DFT results

Q: What does r2SCAN meta-GGA give for a (11-2)-oriented Al1 La1 O6 Sc1 Y1 surface in Pc, No. 7?
A: The surface energy is 1.36 J/m².